Simulation summary

| formula | symmetry | method | ΔE(VB1–VB2) [eV] |
|---|---|---|---|
| lithium hexahydridoplatinate(IV) | Fm-3m | r2SCAN | 0.27 |
| AgBiBr6Fr2 | Fm-3m | r2SCAN+rVV10 | 0.58 |
| SrLa2HfO6 | R3 | r2SCAN | 0.05 |
| C18H20N4O4 | P1 | r2SCAN+rVV10 | 0.85 |
| KLiHfF6 | P-31c | r2SCAN | 0.00 |
| SnSi2O6 | C2/c | r2SCAN | 0.00 |
| GeRb3Se3 | C2/m | r2SCAN+rVV10 | 0.09 |
| CaAt2 | P-3m1 | r2SCAN+rVV10 | 0.07 |
| Al4S7Sn | Pmn2_1 | r2SCAN | 0.00 |
| full-Heusler AuBiSr2 | - | r2SCAN+rVV10 | 1.00 |
| IO6Ra2Rb | R-3 | r2SCAN | 0.09 |
| O7Si2Sn2Tl2 | P-3m1 | r2SCAN | 0.97 |